{"compound": "bare m-ZrO2(-111) surface", "system": "N atom (bonded to N and C, and to Zr of the surface) of intact adsorbed benzotriazole, coverage 0.75 per nm²", "method": "r²SCAN on r²SCAN+rVV10 geometries", "remark": "less sure, as electrons probably drifted into a level that the hole pulls down", "Bader atomic charge q(N) in the core-hole final state, hole charge counted [e]": -0.80, "gain in QTAIM electron population of the adsorbate due to the core hole (exaggerates the charge transfer)": 0.23}
{"compound": "sapphire (alumina)", "system": "N–Zn defect pair (N_O–Zn_Al), charge +1, spin 1/2, about C1 symmetry, nucleus: Al with 6 O at 1.83 to 1.99 Å, 2.87 Å from the atom with the most spin", "method": "DD-PBE0 on HSE06 geometries", "remark": "this charge is never the stable one", "²⁷Al CQ [MHz]": 5.25, "N↑ − N↓ in the atom's Voronoi cell [electrons]": 0.007}
{"compound": "α-cristobalite SiO2(101) with a single-silanol density of 4.9 nm⁻²", "system": "reaction Al-O-H* + Sn(NMe2)4 → Al-O-Sn(NMe2)3* + HNMe2 (next cycle's ligand exchange; following O-H* + AlMe3 → O-AlMe2* + CH4 and then O-AlMe2* + H2O → O-AlMe(OH)* + CH4 and then O-AlMe(OH)* + H2O → O-Al(OH)2* + CH4; the grafted Al is bonded to one O and one OH of the surface), 1.63 nm² cell", "method": "transition-state theory on HSE06-D3(BJ)//r²SCAN+rVV10 with a ωB97M-V cluster correction", "remark": "r2SCAN+rVV10 missed its lab check on barriers; a barrierless path may exist; a lower path may exist; the products lie above the transition state; the starting surface has a lower form", "log10 of the rate constant (s⁻¹) for reaction from the adsorbed state at 100 °C": 8.9, "log10 of the rate constant (s⁻¹) for reaction from the adsorbed state at 200 °C": 9.7, "log10 of the rate constant (s⁻¹) for reaction from the adsorbed state at 300 °C": 10.3, "log10 of the rate constant (s⁻¹) for reaction from the adsorbed state at 400 °C": 10.6}
{"compound": "aluminum nitride", "system": "Y–H defect pair (Y_Al–H_i), charge 0, spin 1/2, about Cs symmetry, nucleus: N with 4 Al at 1.88 to 1.91 Å, 2.27 Å from the atom with the most spin", "method": "DD-PBE0 on HSE06 geometries", "remark": "this charge is never the stable one", "¹⁴N isotropic hyperfine coupling constant [MHz]": 10.5, "dipolar hyperfine coupling T of ¹⁴N (A∥ = A_iso + 2T) [MHz]": 3.88, "¹⁴N nuclear quadrupole coupling constant [MHz]": -0.09, "N↑ − N↓ in the atom's Voronoi cell [electrons]": 0.070}